Relaxed structures from a DFT study of Ti(CH3)2Cp2 adsorbed on Si-terminated C54-TiSi2(111) precovered with 7.7 CH3 per nm²

They can include metastable forms and reference structures, such as a clean host or a free molecule. Learned potentials proposed many of the starting structures, and made any amorphous part.

A slab (C26H58Si64Ti33), relaxed in rev-vdW-DF2 with the first 40 atoms held:
181
Lattice="13.9682 0 0 -5.9337 13.0041 0 0 0 27.5" pbc="T T F"
Si 10.981 0.555 6
Si 1.509 2.181 6
Si 6.006 3.806 6
Si 10.502 5.432 6
Si 1.03 7.057 6
Si 5.526 8.683 6
Si -3.946 10.308 6
Si 0.551 11.934 6
Si 8.08 1.548 6.934
Si -1.392 3.174 6.934
Si 3.104 4.799 6.934
Si 7.601 6.425 6.934
Si -1.871 8.05 6.934
Si 2.625 9.676 6.934
Si 7.122 11.301 6.934
Si -2.35 12.927 6.934
Ti 13.449 0.798 7.256
Ti 3.977 2.423 7.256
Ti 8.473 4.049 7.256
Ti -0.999 5.674 7.256
Ti 3.498 7.3 7.256
Ti 7.994 8.925 7.256
Ti -1.478 10.551 7.256
Ti 3.019 12.176 7.256
Ti 6.051 0.165 8.19
Ti 10.548 1.791 8.19
Ti 1.076 3.416 8.19
Ti 5.572 5.042 8.19
Ti 10.068 6.667 8.19
Ti 0.597 8.293 8.19
Ti 5.093 9.918 8.19
Ti -4.379 11.544 8.19
Si 1.948 1.04 8.512
Si 6.445 2.666 8.512
Si 10.941 4.291 8.512
Si 1.469 5.917 8.512
Si 5.965 7.542 8.512
Si -3.506 9.168 8.512
Si 0.99 10.793 8.512
Si 5.486 12.419 8.512
Si 8.018 5.338 9.439
Si -1.93 11.839 9.437
Si 8.491 0.453 9.452
Si 12.989 2.098 9.484
Si 3.511 3.699 9.489
Si -1.463 6.952 9.456
Si 3.039 8.597 9.484
Si 7.528 10.205 9.492
Si 4.346 1.271 9.713
Si 8.844 2.93 9.698
Si 8.366 7.775 9.72
Si -1.101 9.425 9.695
Si -0.624 4.529 9.777
Si 3.853 6.159 9.763
Si 3.391 11.03 9.774
Si 7.869 12.665 9.767
Si 1.451 2.232 10.475
Si 5.921 3.912 10.54
Si 5.47 8.744 10.464
Si -4.024 10.409 10.523
Si 10.923 0.666 10.568
Si 0.973 7.161 10.572
Si 10.454 5.528 10.676
Si 0.512 12.031 10.665
Ti 6.784 1.567 11.068
Ti 6.338 6.372 11.107
Ti -3.161 8.072 11.083
Ti -3.609 12.863 11.111
Ti 1.762 4.738 11.238
Ti 5.779 11.25 11.228
Ti 11.394 3.123 11.257
Ti 1.442 9.622 11.251
Ti -1.582 10.645 11.841
Ti 13.372 0.901 11.941
Ti 3.999 2.479 11.88
Ti 8.339 4.143 11.86
Ti -1.131 5.78 11.903
Ti 3.429 7.384 11.938
Ti 8.023 8.993 11.889
Ti 2.892 12.281 11.897
Si 9.268 1.77 12.106
Si -0.677 8.269 12.114
Si 4.783 0.066 12.197
Si 8.793 6.572 12.212
Si 4.246 5.002 12.422
Si 8.234 11.532 12.435
Si 1.571 2.254 12.776
Si 5.585 8.749 12.759
Si -0.481 3.445 12.985
Si 3.529 9.937 12.973
Si -3.804 10.032 13.024
Si 11.018 0.343 13.083
Si 6.151 3.457 13.076
Si 1.07 6.838 13.087
Si 10.433 4.713 13.383
Si 0.49 11.212 13.375
H -1.461 6.34 13.925
H 2.579 12.825 13.909
H 3.86 2.178 14.035
H 7.877 8.732 14.028
H 13.71 0.53 14.12
H 6.953 0.649 14.057
C 4.168 5.973 14.123
H 3.769 7.021 14.105
H -3.032 7.154 14.073
C 8.163 12.482 14.146
C -2.542 6.178 14.175
C 1.496 12.672 14.158
C 2.765 2.193 14.284
C 6.778 8.783 14.263
H 5.187 6.046 14.527
H -4.799 12.545 14.581
H 9.311 2.921 14.785
H 3.52 5.43 14.829
H -0.664 9.458 14.813
H 6.629 9.701 14.849
H 7.496 11.948 14.839
H 2.6 1.264 14.852
H 2.611 3.069 14.931
C -0.441 3.522 14.927
H 6.597 7.901 14.894
C 3.567 10.007 14.916
C -3.592 10.066 14.948
C 11.021 0.275 15.015
C 6.188 3.229 15.004
C 10.044 3.717 14.977
C 1.084 6.787 15.019
C 0.058 10.266 14.992
H -2.503 5.917 15.247
H 1.543 12.414 15.23
H 5.903 2.198 15.27
H 0.589 3.654 15.286
H -1.033 4.35 15.338
H 3.171 9.075 15.349
H -3.062 9.155 15.271
H 4.6 10.121 15.275
H 2.99 10.844 15.329
H -2.985 10.931 15.256
H 5.268 12.247 15.348
H 10.041 0.592 15.405
H -0.821 2.583 15.36
H 10.95 3.251 15.389
H 7.189 3.429 15.412
H 1.284 5.761 15.36
H 0.101 7.088 15.413
H 11.792 0.921 15.456
H 5.469 3.909 15.488
H 1.845 7.45 15.452
H 0.953 9.83 15.46
H -4.56 10.116 15.47
H 9.635 4.408 15.732
H -0.387 10.983 15.704
H 7.052 5.908 15.85
H 8.936 7.832 15.973
H 4.945 6.996 16.549
C 7.776 6.047 16.649
C 8.782 7.039 16.698
H 7.516 9.732 17.041
C 5.075 7.206 17.608
H 5.1 9.439 17.672
C 7.915 5.223 17.801
C 9.54 6.835 17.876
H 7.311 4.353 18.042
C 7.827 9.424 18.053
H 8.921 9.533 18.117
H 10.351 7.468 18.228
C 5.138 8.491 18.2
H 5.128 5.162 18.523
Ti 7.259 7.387 18.546
C 9.01 5.711 18.553
C 5.165 6.24 18.649
H 7.356 10.11 18.774
H 9.366 5.309 19.497
C 5.281 8.32 19.596
C 5.294 6.932 19.875
H 5.408 9.117 20.324
H 9.139 7.747 20.503
C 8.065 7.515 20.556
H 5.41 6.48 20.856
H 7.947 6.587 21.14
H 7.553 8.322 21.101

A slab (C26H58Si64Ti33), relaxed in rev-vdW-DF2 with the first 40 atoms held:
181
Lattice="13.9682 0 0 -5.9337 13.0041 0 0 0 27.5" pbc="T T F"
Si 10.981 0.555 6
Si 1.509 2.181 6
Si 6.006 3.806 6
Si 10.502 5.432 6
Si 1.03 7.057 6
Si 5.526 8.683 6
Si -3.946 10.308 6
Si 0.551 11.934 6
Si 8.08 1.548 6.934
Si -1.392 3.174 6.934
Si 3.104 4.799 6.934
Si 7.601 6.425 6.934
Si -1.871 8.05 6.934
Si 2.625 9.676 6.934
Si 7.122 11.301 6.934
Si -2.35 12.927 6.934
Ti 13.449 0.798 7.256
Ti 3.977 2.423 7.256
Ti 8.473 4.049 7.256
Ti -0.999 5.674 7.256
Ti 3.498 7.3 7.256
Ti 7.994 8.925 7.256
Ti -1.478 10.551 7.256
Ti 3.019 12.176 7.256
Ti 6.051 0.165 8.19
Ti 10.548 1.791 8.19
Ti 1.076 3.416 8.19
Ti 5.572 5.042 8.19
Ti 10.068 6.667 8.19
Ti 0.597 8.293 8.19
Ti 5.093 9.918 8.19
Ti -4.379 11.544 8.19
Si 1.948 1.04 8.512
Si 6.445 2.666 8.512
Si 10.941 4.291 8.512
Si 1.469 5.917 8.512
Si 5.965 7.542 8.512
Si -3.506 9.168 8.512
Si 0.99 10.793 8.512
Si 5.486 12.419 8.512
Si 8.498 0.456 9.449
Si 3.047 8.577 9.447
Si 12.98 2.091 9.473
Si 3.512 3.714 9.472
Si 8.038 5.334 9.455
Si -1.473 6.948 9.455
Si 7.544 10.206 9.474
Si -1.925 11.825 9.46
Si 4.333 1.289 9.683
Si 8.855 2.913 9.683
Si 8.352 7.788 9.737
Si -1.099 9.422 9.734
Si 3.375 11.034 9.735
Si 7.861 12.659 9.741
Si -0.628 4.522 9.766
Si 3.838 6.177 9.754
Si 1.429 2.243 10.454
Si 5.919 3.915 10.516
Si 5.471 8.778 10.494
Si -4.002 10.4 10.544
Si 10.918 0.658 10.556
Si 0.956 7.145 10.593
Si 10.455 5.529 10.662
Si 0.539 12.04 10.699
Ti 6.786 1.575 11.079
Ti 6.337 6.37 11.107
Ti -3.137 8.063 11.122
Ti 1.365 9.62 11.111
Ti -3.671 12.878 11.072
Ti 11.386 3.114 11.247
Ti 1.784 4.731 11.189
Ti 5.845 11.277 11.176
Ti 8.372 4.127 11.81
Ti 13.395 0.871 11.925
Ti 3.989 2.528 11.857
Ti -1.141 5.741 11.888
Ti 7.978 8.971 11.926
Ti 2.914 12.278 11.901
Si 4.706 0.155 11.982
Ti 3.347 7.356 11.951
Ti -1.471 10.618 11.983
Si 9.265 1.764 12.111
Si -0.585 8.207 12.212
Si 3.693 9.944 12.245
Si 4.244 5.023 12.432
Si 8.694 6.557 12.408
Si 8.258 11.504 12.456
Si 1.57 2.241 12.751
Si 5.586 8.667 12.813
Si -0.507 3.403 12.972
Si 6.166 3.528 13.025
Si -3.816 9.998 13.04
Si 11.053 0.4 13.065
Si 1.072 6.575 13.142
Si 10.417 4.652 13.363
Si 0.876 10.8 13.588
H -1.429 6.16 13.931
H -2.907 7.151 13.87
H -1.887 11.137 13.883
H 2.708 12.755 13.948
H 6.955 0.341 13.988
H 3.87 2.193 14.003
H -0.243 0.566 14.078
C -2.539 6.14 14.089
C 8.155 12.509 14.133
C 4.209 5.947 14.158
H 3.736 6.958 14.185
C 8.33 7.348 14.15
H 7.966 8.403 14.157
C 1.655 12.471 14.185
C 2.775 2.188 14.253
C -0.878 11.143 14.381
H 5.231 6.087 14.538
H 7.506 6.765 14.593
H -4.818 12.566 14.595
H 2.444 9.144 14.745
H 2.624 1.251 14.81
H 9.202 7.328 14.816
H 7.46 12.008 14.82
H -0.839 12.143 14.838
H 9.306 2.915 14.854
H 2.604 3.054 14.91
C -0.572 3.368 14.913
H 3.627 5.338 14.867
C 1.467 9.604 14.95
C 11.006 0.222 14.993
C 6.301 3.423 14.952
C 9.954 3.788 15.017
C -3.778 9.924 14.984
C 1.106 6.271 15.054
H 0.732 8.797 15.058
H 6.85 2.503 15.214
H 12.747 2.535 15.221
H 1.339 5.213 15.241
H -2.598 5.988 15.181
H -0.983 10.394 15.181
H 5.075 12.154 15.248
H -3.064 9.155 15.322
H 1.708 12.326 15.278
H 10.084 0.67 15.392
H 0.417 3.189 15.358
H 5.311 3.39 15.434
H -0.97 4.29 15.356
H 6.862 4.278 15.361
H 9.198 9.683 15.389
H -3.46 10.886 15.414
H 11.863 0.692 15.495
H 0.13 6.486 15.517
H 4.342 9.86 15.529
H 10.835 3.469 15.592
H 9.398 4.521 15.628
H 1.867 6.886 15.552
H 6.994 10.203 15.772
H 1.513 10.151 15.907
C 5.002 9.277 16.164
C 6.402 9.449 16.282
H 3.294 11.545 16.821
C 4.622 8.2 17.015
H 3.617 7.808 17.145
C 6.887 8.486 17.198
H 7.916 8.393 17.538
H 7.011 12.084 17.468
C 5.792 7.711 17.645
C 3.523 11.346 17.863
H 8.009 10.805 18.205
H 2.367 9.475 18.294
C 7.069 11.37 18.307
H 10.817 0.031 18.389
H 5.837 6.901 18.368
Ti 5.398 9.983 18.401
C 3.041 10.254 18.639
C 4.352 12.138 18.693
H 7.101 11.95 19.242
C 3.58 10.376 19.941
H 7.124 8.582 19.991
C 4.391 11.535 19.971
C 6.124 8.996 20.19
H 5.479 8.172 20.535
H 3.422 9.687 20.766
H 4.984 11.875 20.816
H 6.198 9.728 21.009

A slab (C26H58Si64Ti33), relaxed in rev-vdW-DF2 with the first 40 atoms held:
181
Lattice="13.9682 0 0 -5.9337 13.0041 0 0 0 27.5" pbc="T T F"
Si 10.981 0.555 6
Si 1.509 2.181 6
Si 6.006 3.806 6
Si 10.502 5.432 6
Si 1.03 7.057 6
Si 5.526 8.683 6
Si -3.946 10.308 6
Si 0.551 11.934 6
Si 8.08 1.548 6.934
Si -1.392 3.174 6.934
Si 3.104 4.799 6.934
Si 7.601 6.425 6.934
Si -1.871 8.05 6.934
Si 2.625 9.676 6.934
Si 7.122 11.301 6.934
Si -2.35 12.927 6.934
Ti 13.449 0.798 7.256
Ti 3.977 2.423 7.256
Ti 8.473 4.049 7.256
Ti -0.999 5.674 7.256
Ti 3.498 7.3 7.256
Ti 7.994 8.925 7.256
Ti -1.478 10.551 7.256
Ti 3.019 12.176 7.256
Ti 6.051 0.165 8.19
Ti 10.548 1.791 8.19
Ti 1.076 3.416 8.19
Ti 5.572 5.042 8.19
Ti 10.068 6.667 8.19
Ti 0.597 8.293 8.19
Ti 5.093 9.918 8.19
Ti -4.379 11.544 8.19
Si 1.948 1.04 8.512
Si 6.445 2.666 8.512
Si 10.941 4.291 8.512
Si 1.469 5.917 8.512
Si 5.965 7.542 8.512
Si -3.506 9.168 8.512
Si 0.99 10.793 8.512
Si 5.486 12.419 8.512
Si 8.02 5.338 9.436
Si -1.933 11.84 9.439
Si 8.49 0.451 9.456
Si 12.993 2.094 9.486
Si 3.513 3.703 9.492
Si -1.459 6.955 9.452
Si 3.04 8.6 9.483
Si 7.529 10.202 9.49
Si 4.35 1.274 9.722
Si 8.849 2.924 9.693
Si 8.363 7.774 9.712
Si -1.107 9.432 9.698
Si -0.627 4.528 9.774
Si 3.851 6.163 9.767
Si 3.396 11.03 9.776
Si 7.872 12.662 9.766
Si 1.463 2.243 10.469
Si 5.927 3.908 10.524
Si 5.469 8.736 10.474
Si -4.03 10.416 10.54
Si 10.928 0.66 10.571
Si 0.971 7.169 10.568
Si 10.463 5.529 10.665
Si 0.504 12.033 10.672
Ti 6.79 1.572 11.084
Ti 6.342 6.362 11.111
Ti -3.166 8.068 11.065
Ti -3.612 12.874 11.109
Ti 1.762 4.751 11.226
Ti 5.785 11.242 11.242
Ti 11.394 3.122 11.252
Ti 1.445 9.626 11.253
Ti 8.367 4.143 11.84
Ti 13.38 0.88 11.944
Ti 4.005 2.49 11.893
Ti -1.127 5.781 11.898
Ti 3.42 7.403 11.94
Ti 8.016 8.982 11.878
Ti -1.61 10.646 11.86
Ti 2.889 12.282 11.899
Si 9.277 1.77 12.107
Si -0.681 8.274 12.109
Si 4.778 0.072 12.211
Si 8.802 6.569 12.194
Si 4.219 5.029 12.432
Si 8.277 11.505 12.45
Si 1.565 2.251 12.765
Si 5.588 8.754 12.774
Si -0.49 3.437 12.978
Si 6.148 3.533 13.028
Si 3.541 9.95 12.983
Si 11.022 0.338 13.087
Si 1.066 6.839 13.083
Si -3.795 9.948 13.075
Si 10.437 4.721 13.375
Si 0.503 11.214 13.365
H -1.456 6.361 13.9
H 2.585 12.851 13.889
H 6.949 0.654 14.049
H 3.86 2.201 14.03
H 7.872 8.659 14.023
H 13.717 0.515 14.123
C 4.143 5.982 14.142
H 3.753 7.032 14.117
H -3.028 7.152 14.092
C 1.505 12.682 14.144
C -2.529 6.179 14.167
C 8.19 12.475 14.151
C 2.761 2.273 14.261
C 6.781 8.685 14.28
H 5.148 6.046 14.579
H -4.77 12.562 14.582
H 9.278 2.963 14.806
H 3.474 5.444 14.831
H 6.611 7.757 14.847
H -0.655 9.485 14.807
H 7.531 11.931 14.846
H 2.573 1.389 14.889
H 2.626 3.191 14.851
C -0.468 3.497 14.92
H 6.639 9.562 14.929
C 3.591 10.026 14.927
C 11.02 0.294 15.019
C 6.335 3.563 14.954
C 9.987 3.781 14.989
C 1.067 6.758 15.015
C -3.752 9.672 14.996
C 0.164 10.2 14.964
H -2.46 5.901 15.233
H 1.572 12.42 15.214
H -0.93 2.587 15.334
H 6.938 2.699 15.276
H 0.563 3.538 15.301
H -0.999 4.364 15.33
H 6.86 4.474 15.278
H 1.219 5.718 15.338
H 9.629 8.791 15.299
H -2.714 9.518 15.325
H 1.051 9.626 15.264
H 4.622 10.179 15.275
H 2.987 10.84 15.347
H 10.036 0.597 15.409
H 0.095 7.096 15.407
H 3.238 9.078 15.364
H 5.285 12.273 15.364
H 11.781 0.957 15.452
H 10.88 3.36 15.475
H 5.356 3.514 15.456
H 1.855 7.378 15.464
H -4.159 10.55 15.521
H 9.523 4.499 15.688
H -0.1 10.88 15.79
H -2.147 11.809 15.829
H 5.638 0.745 15.99
C -2.186 12.671 16.487
C 4.715 0.698 16.558
H -2.038 9.905 17.361
H 1.249 12.295 17.445
C -3.237 12.997 17.39
C 4.272 1.65 17.505
H -4.137 12.411 17.562
H 4.821 2.533 17.823
C 3.025 1.217 18.018
H 6.991 0.935 18.109
H 0.487 10.039 18.285
C -1.734 10.257 18.342
C 0.861 12.872 18.301
Ti -1.259 12.568 18.678
H 2.44 1.722 18.783
C -0.41 10.312 18.835
H 1.428 12.561 19.192
H -3.684 10.803 19.305
C -2.602 10.733 19.364
H 4.991 1.869 20.116
C -0.456 10.818 20.156
C 4.671 0.86 20.416
C -1.808 11.071 20.486
H 0.402 11.025 20.79
H 3.683 0.95 20.897
H 5.377 0.471 21.165
H -2.17 11.475 21.427

A slab (C26H58Si64Ti33), relaxed in rev-vdW-DF2 with the first 40 atoms held:
181
Lattice="13.9682 0 0 -5.9337 13.0041 0 0 0 27.5" pbc="T T F"
Si 10.981 0.555 6
Si 1.509 2.181 6
Si 6.006 3.806 6
Si 10.502 5.432 6
Si 1.03 7.057 6
Si 5.526 8.683 6
Si -3.946 10.308 6
Si 0.551 11.934 6
Si 8.08 1.548 6.934
Si -1.392 3.174 6.934
Si 3.104 4.799 6.934
Si 7.601 6.425 6.934
Si -1.871 8.05 6.934
Si 2.625 9.676 6.934
Si 7.122 11.301 6.934
Si -2.35 12.927 6.934
Ti 13.449 0.798 7.256
Ti 3.977 2.423 7.256
Ti 8.473 4.049 7.256
Ti -0.999 5.674 7.256
Ti 3.498 7.3 7.256
Ti 7.994 8.925 7.256
Ti -1.478 10.551 7.256
Ti 3.019 12.176 7.256
Ti 6.051 0.165 8.19
Ti 10.548 1.791 8.19
Ti 1.076 3.416 8.19
Ti 5.572 5.042 8.19
Ti 10.068 6.667 8.19
Ti 0.597 8.293 8.19
Ti 5.093 9.918 8.19
Ti -4.379 11.544 8.19
Si 1.948 1.04 8.512
Si 6.445 2.666 8.512
Si 10.941 4.291 8.512
Si 1.469 5.917 8.512
Si 5.965 7.542 8.512
Si -3.506 9.168 8.512
Si 0.99 10.793 8.512
Si 5.486 12.419 8.512
Si 8.494 0.45 9.447
Si -1.938 11.837 9.436
Si 12.988 2.093 9.476
Si 3.508 3.694 9.49
Si 8.032 5.33 9.454
Si -1.464 6.951 9.452
Si 3.031 8.598 9.474
Si 7.528 10.206 9.488
Si 4.343 1.269 9.714
Si 8.854 2.927 9.719
Si 8.354 7.776 9.711
Si -1.103 9.425 9.692
Si -0.635 4.527 9.765
Si 3.84 6.157 9.755
Si 3.393 11.028 9.774
Si 7.867 12.663 9.763
Si 1.438 2.238 10.459
Si 5.967 3.924 10.531
Si 5.449 8.764 10.459
Si -4.031 10.409 10.529
Si 10.918 0.661 10.57
Si 0.967 7.158 10.569
Si 10.456 5.516 10.689
Si 0.508 12.013 10.666
Ti 6.793 1.543 11.046
Ti 6.306 6.407 11.073
Ti -3.165 8.068 11.071
Ti -3.617 12.866 11.108
Ti 11.393 3.115 11.241
Ti 1.753 4.736 11.225
Ti 1.441 9.617 11.247
Ti 5.785 11.249 11.232
Ti -1.602 10.632 11.844
Ti 13.371 0.884 11.939
Ti 3.984 2.458 11.901
Ti 8.397 4.146 11.918
Ti -1.132 5.779 11.899
Ti 3.423 7.39 11.927
Ti 8.011 9.002 11.882
Ti 2.89 12.272 11.896
Si 9.27 1.756 12.13
Si 8.766 6.605 12.14
Si -0.678 8.267 12.103
Si 4.772 0.045 12.194
Si 4.175 5.015 12.411
Si 8.248 11.523 12.449
Si 1.563 2.203 12.749
Si 5.592 8.715 12.761
Si 6.095 3.393 12.863
Si -0.475 3.437 12.96
Si 3.541 9.932 12.969
Si -3.804 10.002 13.048
Si 11.024 0.301 13.086
Si 1.065 6.832 13.079
Si 10.562 4.581 13.397
Si 0.485 11.212 13.365
H -1.511 6.459 13.862
H 2.579 12.808 13.909
H 3.861 2.176 14.016
H -3.158 7.068 14.046
H 7.879 8.69 14.036
H 6.953 0.641 14.059
H 8.068 4.473 14.127
C 4.153 5.939 14.131
C -2.554 6.158 14.143
H 3.769 6.992 14.107
H 13.728 0.505 14.154
C 2.76 2.212 14.247
C 8.201 12.465 14.167
C 1.495 12.662 14.156
C 6.781 8.694 14.277
C 7.115 3.937 14.377
H 5.162 6.013 14.559
H -4.747 12.538 14.568
H 2.583 1.306 14.843
H 3.495 5.41 14.836
H -0.726 9.483 14.774
H 9.713 2.713 14.899
H 2.611 3.106 14.867
C -0.334 3.557 14.897
H 6.626 7.767 14.852
H 6.607 9.571 14.917
C 3.577 10.002 14.911
H 7.563 11.912 14.874
C 11.051 0.219 15.018
H 7.394 3.058 14.975
C 10.307 3.624 15.049
H 6.543 4.641 14.999
C 1.09 6.79 15.011
C -3.66 9.933 14.98
C 0.076 10.213 14.952
H 0.717 3.71 15.175
H -2.447 5.919 15.215
H 1.533 12.403 15.228
H -0.898 4.397 15.32
H -3.172 8.989 15.271
H 3.241 9.044 15.34
H 0.959 9.664 15.309
H 4.599 10.179 15.273
H 2.948 10.8 15.326
H 5.41 12.212 15.334
H 10.051 0.423 15.431
H -0.672 2.628 15.383
H 1.318 5.772 15.36
H 0.101 7.071 15.406
H 1.838 7.473 15.435
H -3.036 10.758 15.355
H 11.759 0.938 15.452
H 11.247 3.345 15.539
H 9.323 9.981 15.469
H 5.376 1.981 15.635
H 9.758 4.288 15.74
H -0.243 10.91 15.743
H -2.152 12.842 15.962
C 5.424 1.269 16.454
C 4.568 0.159 16.64
H 3.922 3.776 16.596
H 1.664 0.527 16.875
H 1.568 3.163 17.426
C 6.334 1.307 17.537
C 4.327 3.664 17.616
H 5.399 3.914 17.579
H 7.085 2.074 17.712
C 1.875 0.988 17.836
C -0.982 12.512 17.846
C 1.804 2.37 18.131
H 3.813 4.389 18.265
H -1.433 11.614 18.259
C 6.047 0.218 18.393
Ti 4.094 1.657 18.423
C 2.226 0.303 19.033
H -3.593 12.233 19.144
H 0.625 12.989 19.322
C 2.115 2.541 19.501
H 2.197 3.492 20.02
C 2.369 1.266 20.06
H 6.115 2.505 20.06
C 5.095 2.153 20.281
H 4.542 2.959 20.786
H 5.175 1.308 20.983
H 2.65 1.066 21.09
